Crystal	System	Theory	Remark	¹³⁹La isotropic hyperfine coupling constant [MHz]	¹³⁹La dipolar hyperfine term A_dip (A∥ = A_iso + 2A_dip) [MHz]
hexagonal La₂O₃	hydrogen-hydrogen pair (Hᵢ–Hᵢ), charge -1, spin 1/2, about C2 symmetry, nucleus: La with 7 O at 2.35 to 2.76 Å, 4.81 Å from the atom with the most spin, mean of 2 alike	PBEsol on HSE06 geometries	this charge is never the stable one; the isotropic part lacks core polarization	25.4	4.54